When the Ca_Ga–Va_O center in beta-Ga2O3 (space group C2/m, no. 12) (charge 0, spin 1/2, on the O site with 3 Ga at a mean 1.91 Å and the Ga site with 6 O at a mean 2.00 Å, about C1 symmetry, nucleus: Ca with 5 O at 2.14 to 2.31 Å, part of the defect, 3.21 Å from the atom with the most spin) is calculated with HSE06 hybrid DFT (remark: this charge is never the stable one), the ⁴³Ca quadrupolar coupling constant CQ is -6.91 MHz, the η_EFG is 0.31, the Voronoi atomic spin population ρ is 0.095 electrons, the s-projected spin magnetization within the atom's PAW sphere is 0.012 electrons, the l = 1 component of the spin population in the atom's PAW sphere is 0.005 electrons and the d-orbital spin population in the atom's PAW sphere is 0.014 electrons.

We ran HSE06 hybrid DFT on the Al_Y–Ca_Y center in cubic Y2O3 (charge 0, spin 1/2, on the Y site with 6 O at a mean 2.28 Å and the Y site with 6 O at a mean 2.28 Å, about C1 symmetry, nucleus: Ca with 6 O at 2.33 to 2.55 Å, part of the defect, 2.37 Å from the atom with the most spin) (remark: a lower, rearranged state exists) and found that its ⁴³Ca quadrupolar coupling constant CQ is -4.28 MHz, its η_EFG is 0.36, its Voronoi atomic spin population ρ is -0.004 electrons, its s-projected spin magnetization within the atom's PAW sphere is -0.001 electrons and its d-orbital spin population in the atom's PAW sphere is -0.002 electrons.

We ran PBEsol on HSE06 geometries on the Ca_Zr–F_O center in monoclinic ZrO2 (space group P2_1/c, no. 14) (charge 0, spin 1/2, on the O site with 3 Zr at a mean 2.09 Å, about C1 symmetry, nucleus: Ca with 1 F at 2.23 Å and 6 O at 2.26 to 2.40 Å, part of the defect, 2.36 Å from the atom with the most spin) (remark: this charge is never the stable one; the sign means little, as η is near 1) and found that its ⁴³Ca quadrupolar coupling constant CQ is 2.89 MHz.

We ran DD-PBE0 on HSE06 geometries on C on N's site next to Ca on Al's site in wurtzite AlN (space group P63mc) (charge -1, spin 1/2, about C3v symmetry, nucleus: Ca with 3 N at 2.19 to 2.20 Å and 1 C at 2.25 Å, part of the defect, 2.25 Å from the atom with the most spin) and found that its ⁴³Ca quadrupolar coupling constant CQ is -4.01 MHz and its Voronoi atomic spin population ρ is 0.085 electrons.

When the Ca_Al–Ca_Al center in alpha-Al2O3 (charge -1, spin 1/2, about C1 symmetry, nucleus: Ca with 6 O at 2.05 to 2.40 Å, part of the defect, 2.22 Å from the atom with the most spin) is calculated with DD-PBE0 on HSE06 geometries, the ⁴³Ca quadrupolar coupling constant CQ is -5.50 MHz and the Voronoi atomic spin population ρ is -0.006 electrons.

When the As_N–Ca_Ga center in wurtzite GaN (space group P6_3mc, no. 186) (charge +2, spin 1/2, about C1 symmetry, nucleus: Ca with 6 N at 2.17 to 2.65 Å and 2 Ga at 2.55 to 2.66 Å, part of the defect, 2.76 Å from the atom with the most spin) is calculated with r²SCAN on HSE06 geometries, the ⁴³Ca quadrupolar coupling constant CQ is 3.19 MHz and the Voronoi atomic spin population ρ is 0.019 electrons.

We ran r²SCAN on HSE06 geometries on the point defect Ca_Si in 4H-SiC (4H polytype, charge +1, spin 3/2, on the quasi-cubic site of Si, about Cs symmetry, nucleus: Ca with 5 C at 2.24 to 2.98 Å, part of the defect, 2.25 Å from the atom with the most spin) (remark: a state with opposed spins is lower; the ground state is unsure) and found that its ⁴³Ca quadrupolar coupling constant CQ is -0.65 MHz and its Voronoi atomic spin population ρ is 0.225 electrons.